First-principles data

bare Ru(0001), reaction Ru(EtCp)2 → C14H17Ru* + H* (by C-H scission; Ru(EtCp)2 = bis(ethylcyclopentadienyl)ruthenium) at a full inhibitor layer of butanoic acid (bound by nPrCOOH → C4H7O2* + ½ H2; 6.3 per nm²), less one molecule per cell,, 1.57 nm² cell, gas at 10 Pa
functional: transition-state theory on r2SCAN+rVV10
remark: not checked against measurements; an unconfirmed saddle; assumes that the H is carried off; the inhibitors move aside, over an unknown barrier; with estimated vibrations
log10(net TOF / s⁻¹) at 150 °C, without competing reactions: -17.4
log10(net TOF / s⁻¹) at 250 °C, without competing reactions: -14.4
log10(net TOF / s⁻¹) at 350 °C, without competing reactions: -12.3

a-Al2O3 (7.2 OH/nm²), reaction O-H* + InCp → O-In* + CpH (InCp = (cyclopentadienyl)indium), 1.11 nm² cell, gas at 10 Pa
functional: transition-state theory on HSE06-D3(BJ)//r2SCAN+rVV10
remark: r2SCAN+rVV10 missed its lab check on sticking probabilities; one patch of a glass that a learned potential made; the adsorbed molecule has a nearly broken bond; the slab has a lower form
log10(net TOF / s⁻¹) at 150 °C, without competing reactions: 2.7
log10(net TOF / s⁻¹) at 250 °C, without competing reactions: 2.2
log10(net TOF / s⁻¹) at 350 °C, without competing reactions: 1.9
log10(net TOF / s⁻¹) at 450 °C, without competing reactions: 1.8